1. reaction WCp2* → W(Cp)* + (Cp)* on W(110): rev-vdW-DF2 W-C distance in the transition state (breaking bond) 3.39 Å, magnitude of the transition state's imaginary frequency (rigid slab) 53 cm-1, net Bader charge on the adsorbate in the transition state -0.90 e, zero-point correction to the forward barrier 0.06 eV